First-principles data

Q: What does AM05 give for Ta2CB [P-6m2]?
A: The density of states within about 0.2 eV of the Fermi level is 0.263 states/eV per atom and the mean Fermi velocity is 5.909 10⁵ m/s.

Task: estimate the PBEsol result for KAgAsCl6 [C2] (remark: doubtful: the average over energy may be far from the value at the Fermi level itself, and can even change the other way).
Answer: density of states within about 0.2 eV of the Fermi level 0.577 states/eV per atom

Q: What does HSE06 give for SnSiP$_{2}$ [I$\bar{4}$2d] (keeping the ZnSiP$_{2}$ lattice)?
A: The density of states within about 0.2 eV of the Fermi level is 0.491 states/eV per atom.

Task: estimate the SCAN result for PtCu$_{2}$ [Fd$\bar{3}$m].
Answer: density of states within about 0.2 eV of the Fermi level 0.318 states/eV per atom

Task: estimate the WC result for In$_{2}$PSb [R3m] (under 6 GPa pressure).
Answer: density of states within about 0.2 eV of the Fermi level 0.040 states/eV per atom

Task: estimate the HSE12s+SOC result for Al$_{2}$ScB$_{6}$ [P6/mmm].
Answer: density of states within about 0.2 eV of the Fermi level 0.158 states/eV per atom

Q: What does r2SCAN give for In$_{4}$AsP$_{2}$Te [Cmmm]?
A: The density of states within about 0.2 eV of the Fermi level is 0.306 states/eV per atom.

Q: What does PBEsol give for Co3InN [Pm-3m]?
A: The density of states within about 0.2 eV of the Fermi level is 0.651 states/eV per atom, the spin polarisation near the Fermi level is -30.30 % and the largest spin moment on one atom is 0.844 μB.

Task: estimate the LDA result for PtIr [R$\bar{3}$m].
Answer: density of states within about 0.2 eV of the Fermi level 1.302 states/eV per atom, mean Fermi velocity 4.985 10⁵ m/s, Drude plasma energy (mean over directions) 8.643 eV, Drude plasma energy (in the basal plane) 8.416 eV, Drude plasma energy (along c) 9.080 eV and resistivity times mean free path, ρλ (mean over directions) 4.154 10⁻¹⁶ Ω m²

Task: estimate the r2SCAN result for MoTiGe [P4/nmm].
Answer: density of states within about 0.2 eV of the Fermi level 0.769 states/eV per atom

Task: estimate the mBEEF result for GaAu$_{2}$BaGe [I$\bar{4}$m2] ((110) plane strained biaxially by -2.25%, remaining dimensions unchanged).
Answer: density of states within about 0.2 eV of the Fermi level 0.412 states/eV per atom, energy relative to the unstrained cell 9.725 meV/atom and mean in-plane stress, positive in tension -3.682 GPa

Task: estimate the HSEsol result for Y$_{3}$Si$_{2}$ [R$\bar{3}$m].
Answer: density of states within about 0.2 eV of the Fermi level 0.894 states/eV per atom

Task: estimate the HSE06 result for Ni$_{2}$SrSi$_{2}$N [I4/mmm] (uniaxially strained by +2% along [100]).
Answer: density of states within about 0.2 eV of the Fermi level 0.237 states/eV per atom, energy relative to the unstrained cell 1.653 meV/atom and uniaxial stress, positive in tension 1.967 GPa

Task: estimate the r2SCAN result for AlGa$_{3}$NAs$_{3}$ [P3m1].
Answer: density of states within about 0.2 eV of the Fermi level 0.058 states/eV per atom

Task: estimate the r2SCAN+D3(BJ) result for Sn$_{2}$ZrSe$_{4}$Te$_{2}$ [P3m1] ((0001) biaxial strain, ε = +0.75%).
Answer: density of states within about 0.2 eV of the Fermi level 0.117 states/eV per atom, energy relative to the unstrained cell 0.943 meV/atom and mean in-plane stress, positive in tension 0.718 GPa

Task: estimate the PBEsol result for W$_{3}$TiN$_{4}$ [P$\bar{6}$m2].
Answer: density of states within about 0.2 eV of the Fermi level 0.387 states/eV per atom